Simulation summary

am-Al2O3 with a surface OH concentration of 7.2 per nm², Cl atom (bonded to 3 F) of intact adsorbed ClF3, surface concentration Γ = 0.90 nm⁻²; r²SCAN ΔSCF on r²SCAN+rVV10 geometries (remark: not checked against measurements; one small patch, and a learned potential made the glass; the surface is metastable, as it has a lower form; at best metastable, as a reacted form is lower; functionals disagree widely); Cl 2p3/2 BE shift, initial-state part (reference: Cl bonded to 3 F in gas-phase ClF3): -0.87 eV
adsorbate-free Mo(110), Cl atom (bonded to Si) of intact adsorbed SiCl4, surface concentration Γ = 0.89 nm⁻²; r²SCAN ΔSCF on r²SCAN+rVV10 geometries (remark: not checked against measurements; at best metastable, as a reacted form is lower); initial-state part of BE(Cl 2p3/2) + Φ(adsorbate-free surface) − BE(2p3/2 of Si-bonded Cl in SiCl4 gas): 1.19 eV
NH2/NH-terminated a-Si3N4 (4.3 NH2 nm⁻², 4.3 NH nm⁻²), Cl atom (bonded to Cl, and to N of the surface) of intact adsorbed Cl2, surface concentration Γ = 0.86 nm⁻²; r²SCAN ΔSCF on r²SCAN+rVV10 geometries (remark: not checked against measurements; one small patch, and a learned potential made the glass; the surface is metastable, as it has a lower form); initial-state term of ΔEB(Cl 2p3/2) relative to Cl bonded to Cl in gaseous Cl2: -1.81 eV
Ru(0001) with a quarter monolayer of atomic oxygen adsorbed at hcp hollows in a (2×2) arrangement, Cl atom (bonded to Si) of intact adsorbed SiH2Cl2, surface concentration Γ = 0.99 nm⁻²; r²SCAN ΔSCF on r²SCAN+rVV10 geometries (remark: not checked against measurements; at best metastable, as a reacted form is lower); initial-state part of BE(Cl 2p3/2) + Φ(adsorbate-free surface) − BE(2p3/2 of Si-bonded Cl in SiH2Cl2 gas): 0.60 eV
bare TiN(100) surface, Cl atom (bonded to Si, and to Ti of the surface) of intact adsorbed SiMe3Cl, surface concentration Γ = 0.86 nm⁻²; r²SCAN ΔSCF on r²SCAN+rVV10 geometries (remark: not checked against measurements; at best metastable, as a reacted form is lower); initial-state part of the Cl 2p3/2 shift (relative to Cl bonded to Si in gaseous SiMe3Cl, after adding the adsorbate-free surface's work function): 0.85 eV
bare RuAl(110) surface, Cl atom (bonded to Ta) of intact adsorbed TaCl5, surface concentration Γ = 1.00 nm⁻²; r²SCAN ΔSCF on r²SCAN+rVV10 geometries (remark: not checked against measurements; at best metastable, as a reacted form is lower); initial-state part of the Cl 2p3/2 shift (relative to Cl bonded to Ta in gaseous TaCl5, 2.27 Å from its heavy neighbour, after adding the adsorbate-free surface's work function): -1.86 eV
bare NiAl(110), Cl atom (bonded to Ta) of intact adsorbed TaCl5, coverage 1.08 per nm²; r²SCAN ΔSCF on r²SCAN+rVV10 geometries (remark: not checked against measurements); initial-state part of the Cl 2p3/2 shift (relative to Cl bonded to Ta in gaseous TaCl5, 2.27 Å from its heavy neighbour, after adding the adsorbate-free surface's work function): -1.60 eV
Ge(100)-p(2×2) (clean, buckled dimers), Cl atom (in Cl3Hf; bonded to Hf; Cl-Hf 2.30 Å) of the adsorbed product of the step HfCl4 → HfCl3* + Cl*, surface concentration Γ = 0.78 nm⁻²; r²SCAN ΔSCF on r²SCAN+rVV10 geometries (remark: not checked against measurements; the product may have lower forms); initial-state term of ΔEB(Cl 2p3/2) relative to Cl attached to Hf in HfCl4 gas: 0.13 eV